SevenNet-l3i5 (machine-learned potential) predicts that SrTiSi2O7 [Cmcm] (+1.5% uniaxial strain along [001]) has a cell volume per atom of 13.0 Å³/atom.
MACE-MPA-0 (machine-learned potential) predicts that In1 Lu2 S3 Sc6 [C2/m] has a cell volume per atom of 22.2 Å³/atom.
DFT-r2SCAN predicts that Ga8 Ni3 Pd1 [Pm3̄m] has a cell volume per atom of 15.4 Å³/atom.
DFT-HSE06 gives BaSrGa2Si2 [P4mm] a cell volume per atom of 26.5 Å³/atom.
SCAN+rVV10 predicts that Cs1 F6 Ga1 Zn1 [P312] has a cell volume per atom of 17.1 Å³/atom.
PET-OMat-S (machine-learned potential) predicts that N1 V3 [P6₃22] has a cell volume per atom of 11.5 Å³/atom.
DFT-r2SCAN gives Hf1 Mo1 Ta4 [P1̄] a cell volume per atom of 18.2 Å³/atom.
rev-vdW-DF2 gives S1 Sn1 Te1 [P6₃mc] a cell volume per atom of 27.5 Å³/atom.
DFT (LDA) gives Cu2 Ir1 Ti1 [P4/mmm] a cell volume per atom of 12.7 Å³/atom.
DFT-PBEsol gives Al4 As1 P1 Sb2 [Cm] a cell volume per atom of 25.2 Å³/atom.
r2SCAN+D4 gives CdAsO2Cl [P21/m] a cell volume per atom of 16.7 Å³/atom.
SCAN gives Br3 Mg3 P1 [Pm] a cell volume per atom of 29.3 Å³/atom.